Calculated properties

SnIn$_{2}$MgAs$_{4}$ [I$\bar{4}$2m, no. 121], Ge on the In site, 1 in 10 by r²SCAN+SOC → substitution energy 1.51 eV
ZrIrP [P31m], Ru substituting for Ir, 1 in 9 by optB88-vdW (remark: doubtful: it includes the strain energy of another functional's geometry) → substitution energy -0.21 eV
InAg$_{2}$ [P$\bar{6}$m2, no. 187], Al on the In site (site 1 of 3), 1 in 16 by r²SCAN → substitution energy 0.05 eV
C40 CrSi$_{2}$, Te on the Si site, 1 in 18 by r²SCAN → substitution energy 4.83 eV
Ta3B2 [P4/mbm], W substituting for Ta (12-fold site), 1 in 18 by r²SCAN+D3(BJ) → substitution energy -0.02 eV
PdSr$_{3}$ [Cmcm, no. 63], Hf on the Sr site (14-fold site), 1 in 18 by r²SCAN → substitution energy 1.91 eV
tetragonal InAgSe$_{2}$, W on the In site, 1 in 8 by PET-OMat-S+D3(BJ) (machine-learned potential) → substitution energy 3.01 eV
TiAl2 [Cmmm], Ru substituting for Ti, 1 in 12 by HSE → substitution energy 0.18 eV
Pt$_{7}$Mg [Fm$\bar{3}$m, no. 225], Ag on the Pt site (next to 12 Pt), 1 in 28 by optB88-vdW (remark: doubtful: it includes the strain energy of another functional's geometry) → substitution energy 0.55 eV
PbBa$_{4}$SeI$_{2}$ [P2/m, no. 10], Cl on the I site (site 1 of 2), 1 in 8 by MACE-MPA-0 (machine-learned potential) → substitution energy -0.60 eV
Sc5Ge3 [P63/mcm], Ru substituting for Ge, 1 in 12 by GGA-PBEsol → substitution energy 1.67 eV
FeBe$_{12}$ [I4/mmm, no. 139], Cu on the Fe site, 1 in 4 by GGA-PBEsol → substitution energy 1.21 eV
MgPt5Pd2 [C2/m], Ag substituting for Pd, 1 in 8 by PET-OMat-S (machine-learned potential) → substitution energy 0.29 eV
AlSiP [P3m1], Ga substituting for Al (next to 3 P and 1 Si), 1 in 18 by PET-OMat-S (machine-learned potential) → substitution energy 0.28 eV
3R-InCuO$_{2}$, Ni on the In site, 1 in 7 by SOGGA11 (remark: doubtful: it includes the strain energy of another functional's geometry) → substitution energy 2.25 eV
GaMn$_{2}$Ta [Fm$\bar{3}$m, no. 225], Nb on the Ta site, 1 in 8 by SCAN+rVV10 (remark: doubtful: it includes the strain energy of another functional's geometry) → substitution energy -0.15 eV
ordered Sn$_{0.4375}$Ge$_{0.4375}$Si$_{0.125}$ [P3m1, no. 156], Pb on the Ge site (site 3 of 7), 1 in 21 by SOGGA (remark: doubtful: it includes the strain energy of another functional's geometry) → substitution energy 0.72 eV
Pd$_{7}$Ta [C2/m, no. 12], Au on the Pd site (next to 8 Pd and 4 Ta), 1 in 28 by HSE (remark: doubtful) → substitution energy 0.82 eV
CuPN2 [I-42d], Ge substituting for N, 1 in 16 by PET-MAD-S 1.6 (machine-learned potential) → substitution energy 4.11 eV
Mg4La2IrRh [Amm2], Ca substituting for Mg (next to 2 Ir, 5 La, 4 Mg and 1 Rh), 1 in 12 by SCAN+rVV10 (remark: doubtful: it includes the strain energy of another functional's geometry) → substitution energy 0.57 eV
β′-MoO3 [P21/c], Mn substituting for Mo (4-fold site), 1 in 8 by GGA-PBEsol (remark: doubtful) → substitution energy 4.19 eV
MoNb$_{4}$CN$_{4}$ [P3m1, no. 156], Ta on the Nb site (site 2 of 4), 1 in 16 by GGA-PBEsol → substitution energy -0.03 eV
SnPtRuSc [I$\bar{4}$m2, no. 119], Ge on the Sn site, 1 in 8 by HSE (remark: doubtful: it includes the strain energy of another functional's geometry) → substitution energy 0.27 eV
RhMo$_{3}$Nb$_{4}$ [Pmmm, no. 47], W on the Nb site (next to 4 Mo and 4 Rh), 1 in 16 by rev-vdW-DF2 (remark: doubtful: it includes the strain energy of another functional's geometry) → substitution energy 0.67 eV
SnSb$_{2}$Te$_{4}$ [R$\bar{3}$m, no. 166], Ti on the Sb site, 1 in 8 by SevenNet-l3i5 (machine-learned potential) (remark: doubtful: it includes the strain energy of another functional's geometry) → substitution energy -1.18 eV
Bi$_{3}$SeS$_{3}$ [P2$_{1}$/m, no. 11], Sb on the Se site, 1 in 4 by HSE (remark: doubtful) → substitution energy 0.44 eV
PdCs$_{2}$H$_{2}$ [I4/mmm, no. 139], Ba on the Cs site, 1 in 10 by PET-OMat-S (machine-learned potential) → substitution energy -0.68 eV
Ni$_{3}$Cr [P4/mmm, no. 123], Pt on the Ni site (next to 12 Ni), 1 in 27 by r²SCAN → substitution energy -0.33 eV
WAl$_{2}$O$_{6}$ [P4$_{2}$/mnm, no. 136], vanadium on the W site, 1 in 4 by GGA-PBEsol → substitution energy 1.72 eV
VBaS$_{2}$O$_{8}$ [R$\bar{3}$, no. 148], Cr on the vanadium site, 1 in 4 by HSE → substitution energy 1.52 eV
SnPd$_{5}$ [C2/m, no. 12], Pt on the Pd site (site 3 of 3), 1 in 30 by r²SCAN → substitution energy 0.13 eV
RhKTe$_{2}$ [R3m, no. 160], Sn on the Rh site, 1 in 7 by PET-OMat-S (machine-learned potential) → substitution energy 0.38 eV